Computed values

Task: estimate the r2SCAN+rVV10 result for the band of the O-H stretch of OH bonded to Hf (one mode per cell) at the reacting site after the step (O)2Hf(NEtMe)2* + H2O → (O)2Hf(NEtMe)(OH)* + HNEtMe (earlier: Hf(NEtMe)4 binds at O-H and loses NEtMe as HNEtMe, then the grafted group loses NEtMe as HNEtMe to another O-H) on amorphous SiO$_2$ with a surface OH density of 4.1 nm⁻² (1.5 nm² cell) (remark: such values missed their lab check in r2SCAN+rVV10; one small patch, and a learned potential made the glass; the product may have lower forms).
Answer: band position (harmonic approximation) 3909 cm^-1, anharmonic vibrational frequency in the Morse approximation 3723 cm^-1 and harmonic frequency with H replaced by D 2850 cm^-1